Calculated properties

silicon, Te on a lattice site adjacent to Ga on a lattice site, total magnetic moment 0 μB for q = +1 and 1 μB for q = 0
functional: DD-r²SCAN
remark: depends on the cell's size; from an extrapolated curve; such barriers missed their lab check, and real ones can be far lower
classical electron trapping barrier from configuration-coordinate potential energy curves, defect charge +1 before capture: 0.13 eV